Simulation summary

Within revTPSS, HfVSb (space group I4/mmm) (+1% biaxial strain in the (110) plane) is found to have a density of states N(E) averaged over approximately E_F ± 0.2 eV of 0.557 states/eV per atom.
Within DFT-r2SCAN, TaZn₈ (space group I4/mmm, tetragonal) is found to have a density of states N(E) averaged over approximately E_F ± 0.2 eV of 0.257 states/eV per atom.